When N hopping between interstitial positions in rutile SnO₂ (path: the lowest for long-range travel along one line, charge +1) is calculated with DFT-PBEsol (remark: a change of spin could lower the barrier; not checked against measurements), the activation barrier for hopping is 1.32 eV.
We ran DFT (r2SCAN) on As hopping between interstitial positions in rhombohedral LaAlO₃ (path: the lowest for long-range travel, charge -1) (remark: depends on the cell's size; not checked against measurements) and found that its activation barrier for hopping is 1.07 eV.
We ran DFT (r2SCAN) on Mn hopping between interstitial positions in tetragonal Ta₄N₅ in I4/m, no. 87 (remark: not checked against measurements) and found that its activation energy for migration in three dimensions is 4.86 eV and its solution energy at the highest saddle point, relative to bulk Mn is 6.09 eV.
When Os hopping between interstitial positions in cubic CoSi₂ in Fm-3m, no. 225 is calculated with RPBE on r2SCAN geometries (remark: not checked against measurements), the activation energy for migration in three dimensions is 2.50 eV and the solution energy at the highest saddle point, relative to bulk Os is 2.91 eV.
We ran DFT (r2SCAN) on diffusion of the interstitial O in bulk C54 TiSi2 (remark: this method missed its lab check) and found that its barrier to migration is 0.46 eV.
When Ta hopping between interstitial positions in zircon-type ZrSiO₄ (path: the lowest for long-range travel along one line, charge +2) is calculated with DFT (r2SCAN) (remark: not checked against measurements), the activation barrier for hopping is 0.28 eV and the migration volume (positive if pressure raises the barrier) is 0.7 Å3.
We ran DFT (r2SCAN) on diffusion of Ta-site Pd via Ta vacancies in bcc Ta (path: the lowest for long-range travel) and found that its activation barrier for hopping is 1.50 eV.
When Ge diffusion via vacancies in cubic RuTi in Pm-3m, no. 221 (replacing ruthenium, with a ruthenium-site vacancy as its partner) is calculated with PBEsol on r2SCAN geometries (remark: not checked against measurements; an upper bound; activation energies built on it missed their lab check), the activation energy for migration in three dimensions is 4.23 eV and the E_saddle,max (solute hops) − E_min (solute–vacancy pair) is 3.15 eV.